First-principles data

non-SCC DFTB (tight binding) run on alpha-cristobalite silica, (001)-plane biaxial strain: +3.6%, cell clamped out of plane finished: energy relative to the unstrained cell = 7.907 meV/atom, mean in-plane stress, positive in tension = 2.479 GPa
PBEsol+D3(BJ) run on wurtzite BAs [P63mc] finished: formation energy = -0.02 eV/atom